Calculated properties

Crystal  Case  Method  Shortest Ir-Mo distance from the solute [Å]  Bader charge of the Ir solute [e]  Voronoi volume of the Ir solute [Å³]
Ir at the Σ3 (111)[11̄0] symmetric tilt grain boundary of bcc Mo  solute at its minimum-energy site, area per solute 0.69 nm²  r2SCAN  2.48  -1.51  15.2